## WMo3Te8 (Pmm2)
rev-vdW-DF2 results
volume: 25 Å³ per atom

## TaAl5 (R-3c, no. 167), +2.25% uniaxial strain parallel to [0001]
EAM (force field) results
remark: doubtful: it relaxed to a cell whose proportions differ from the given one's by over 8%
volume: 17 Å³ per atom